Simulation summary

With PET-OMat-S (machine-learned potential), we obtain for Co6Ga2Al4ZnIn in C2/m a bulk modulus K of 141 GPa.

With hybrid DFT (HSE06), we obtain for MgNi2O4 in I41/amd a calculated largest E_g near the Fermi energy of 1.741 eV, a calculated E_gap (HOMO-LUMO) of 1.741 eV and a largest atomic spin magnetic moment of 0.879 Bohr magnetons.

With WC, we obtain for Ni on the Pd site (Ni_Pd) (site 1 of 2) in Pd4Al in P213 (dopant: Ni, 6.25%) a density of electronic states g(E) within roughly 0.4 eV on either side of the Fermi level of 0.740 states/eV per atom.

With vdW-DF, we obtain for NbW2S3Te2Se in Cm (remark: doubtful: it includes the strain energy of another functional's geometry) an energy relative to the composition-weighted average of NbW2S3Te3 and NbW2S3Se3 in their Cm forms of 7.095 meV/atom.

Calculations on a neutral Zr vacancy (V_Zr) (next to 4 C and 2 N) in ZrNbCN in Pmm2 (32 atoms/cell) with MS1 yield a density of electronic states g(E) within roughly 0.4 eV on either side of the Fermi level of 0.290 states/eV per atom.

Calculations on a neutral Ti vacancy (V_Ti) (site 1 of 2) in Ti2GaGe3 in Amm2 (54-atom supercell, referenced to the pure elements) with DFT-PBEsol yield a defect formation enthalpy ΔH_f of 2.84 eV.

With r2SCAN+rVV10, we obtain for a sheet of ZrTe in P4/nmm (1 layer) a cleavage energy of 0.53 J m⁻².

With SevenNet-l3i5 (machine-learned potential), we obtain for Pd3Ni2 (001) in C2/c (8.6 Å slab) a surface energy σ of 1.27 J m⁻².

With DFT (r2SCAN), we obtain for Heusler MgNi2Sb (110) (6.5 Å slab) a ⟨d_NN⟩ of 2.570 Å, a z_max − z_min of the slab's atomic positions of 4.770 Å and a minimum distance between any two atoms of 2.468 Å.

With SevenNet-0 (machine-learned potential), we obtain for Ca2Cu2Ga (010) in C2/c (5.6 Å slab) a surface energy σ of 0.63 J m⁻².

Calculations on AuSb2F12 in P-1 with DFT (LDA) (remark: doubtful: the average over energy may be far from the value at the Fermi level itself, and can even change the other way) yield a density of electronic states g(E) within roughly 0.4 eV on either side of the Fermi level of 0.192 states/eV per atom.

With vdW-DF2, we obtain for Ca3MgAg2 in P4/mmm a density of electronic states g(E) within roughly 0.4 eV on either side of the Fermi level of 0.767 states/eV per atom.

With DFT (LDA), we obtain for the (0001) surface of Ti2TaMo2 in R-3m (13.9 Å film) a WF of 3.87 eV.

Calculations on the (101) surface of Sr4AuGa in P4/mmm (11.1 Å film) with DFT (r2SCAN) yield a WF of 2.64 eV.

Calculations on Se on the Ag site (Se_Ag) (5-fold site) in Ag6SiSO8 in I41/amd (substituted fraction x = 1/12) with N12 yield a cell spin magnetic moment of 1 Bohr magnetons and a largest atomic spin magnetic moment of 0.232 Bohr magnetons.

Calculations on a neutral Se vacancy (V_Se) (site 1 of 5) in a sheet of NbMo2SSe5 (27 atoms/cell) with DFT (r2SCAN) yield a separation of the outermost nuclei along the surface normal of 3.445 Å, an average outward movement of the atoms coordinating the defect site of 0.145 Å and a maximum host-atom displacement of 0.386 Å.

Calculations on Bi on the Hf site (Bi_Hf) in orthorhombic strontium hafnate in Pnma (substituted fraction x = 1/8) with r2SCAN+D3(BJ) (remark: doubtful: the moment doesn't fit the electron count, so bands are partly filled on this k-mesh) yield a cell spin magnetic moment of 0.778 Bohr magnetons and a largest atomic spin magnetic moment of 0.138 Bohr magnetons.

Calculations on In5P3As2 (100) in C2 (14.1 Å slab) with optB88-vdW yield an EA of 3.69 eV.

With DFT (LDA), we obtain for a 2D sheet of Zr4S7Se in Cm (1 monolayer) (remark: doubtful: it includes the strain energy of another functional's geometry) a formation enthalpy of -1.58 eV per atom.

With DFT (r2SCAN), we obtain for B2 SmTl (110) (5.5 Å slab) (remark: doubtful: the cells may be in different spin or electronic states, so their differences needn't come from the stated change) a surface energy σ of 0.52 J m⁻².

With hybrid DFT (HSE06), we obtain for a neutral Pd antisite on the Zr site (Pd_Zr) (next to 5 Ge, 6 Pd and 4 Zr) in ZrPdGe in P21/m (36 atoms/cell) a density of electronic states g(E) within roughly 0.4 eV on either side of the Fermi level of 0.275 states/eV per atom.

With r2SCAN+D3(BJ), we obtain for O on the Se site (O_Se) in tetradymite-type Bi2Te2Se (substituted fraction x = 1/7) a length of lattice vector a of 4.291 Å, a lattice parameter c of 30.69 Å, an average nearest-neighbor distance at the 6-coordinate dopant site of 3.021 Å and a relative variation of the volume per atom of -1.182 %.

Calculations on Sr4Cu2Al3 (010) in C2/m (8.0 Å slab) with DFT-PBEsol yield a density of electronic states g(E) within roughly 0.2 eV on either side of the Fermi level of 0.708 states/eV per atom.

With PBE0, we obtain for Ca2ScAgTe4 in P2/m a calculated bandgap energy of 1.66 eV.